Formula; Symmetry; Case; lab value; Theory; Remark; Result
CaScCu2Pb2; P-3m1; +1.5% biaxial strain in the (0001) plane; -; HISS; -; calculated band gap 0.00 eV
Ba4PI4Br; C2/m; -; -; DFT-PBEsol; doubtful; electron effective mass m* 0.52 m₀
MgAu2Sn; P4/mmm; -; -; rev-vdW-DF2; -; density of states within about 0.2 eV of the Fermi energy 0.334 states/eV per atom
K3MgCuBiO6; C2; -; -; DFT-PBEsol; -; frequency of the lowest Γ-point optical mode (negative values denote imaginary frequencies) -91.33 cm-1
CaRhO6Br; P312; -; -; DFT (r2SCAN); -; formation energy -0.91 eV atom⁻¹
W2Mn3CoGa2; I4mm; -; -; MACE-MPA-0 (machine-learned potential); -; atomic volume 12.9 Å³ per atom
MgCd2SeSTe; Cm; +2% biaxial strain in the (001) plane; -; hybrid DFT (HSE06); without LO-TO splitting; highest phonon wavenumber at q = 0 (without LO–TO splitting) 317 cm-1
Mg2Sc6O; Fm-3m; -; -; DFT (r2SCAN); -; density of states within about 0.2 eV of the Fermi energy 0.936 states/eV per atom
YMgAl4; F-43m; -; -; MACE-MPA-0 (machine-learned potential); -; atomic volume 19.6 Å³ per atom
BaPbCu4O6; C2/m; -; -; DFT (LDA); doubtful: it includes the strain energy of another functional's geometry; formation energy -1.20 eV atom⁻¹
CaHfGeO5; C2/c; -; -; MACE-MPA-0 (machine-learned potential); -; formation energy -2.96 eV atom⁻¹
La2PdSi; Amm2; -; -; r²SCAN+SOC; -; "density of states within about 0.2 eV of the Fermi energy 0.554 states/eV per atom; average v_F 2.393 10⁵ m/s"
MgCd2HgO4; Cmmm; -; -; SevenNet-l3i5 (machine-learned potential); doubtful: the cell and its end members may not have kept one structure; enthalpy of mixing ΔH_mix from the Cmmm end members MgCd3O4 and MgHg3O4 -7.773 meV/atom
CoCu8; I4/mmm; -; -; hybrid DFT (HSE06); -; total magnetic moment per atom 0.22 Bohr magnetons per atom
MgHf2C; R-3m; -; -; DFT-PBEsol; -; bulk elastic modulus 101 GPa
ordered Rb0.8K0.2H; R-3m; -; -; PET-OMAD-S (machine-learned potential); without LO-TO splitting; highest phonon wavenumber at q = 0 (without LO–TO splitting) 769 cm-1
spinel nickel orthogermanate; -; -; -; DFT (r2SCAN); -; formation energy -1.50 eV atom⁻¹
Ac2NOBr; P3m1; -; -; r²SCAN+D3(BJ)-ATM; -; calculated band gap 1.96 eV
ZrSi; Cmcm; -; ZrSi (FeB type, Pnma): formation enthalpy = -37 kcal/mol (298 K); DFT-PBEsol; -; formation energy -0.53 eV atom⁻¹
HfV2N; P4/nmm; on the lattice of TiV2N; -; AM05; -; calculated band gap 0.00 eV
dinickel germanide; P6_3/mmc; +1% biaxial strain in the (0001) plane; -; MS-PBEl; -; "density of states within about 0.2 eV of the Fermi energy 0.599 states/eV per atom; E_strain 4.384 meV/atom; mean biaxial stress (tension positive) 4.447 GPa"
Ti3Ga; Pm-3n; -; -; MACE-MPA-0 (machine-learned potential); -; formation energy -0.31 eV atom⁻¹
Ta3Ru; P4/mmm; -; -; DFT-PBEsol; without LO-TO splitting; highest phonon wavenumber at q = 0 (without LO–TO splitting) 200 cm-1
Pd4AgAl5; P4/mmm; -; -; DFT (r2SCAN); -; density of states within about 0.2 eV of the Fermi energy 0.277 states/eV per atom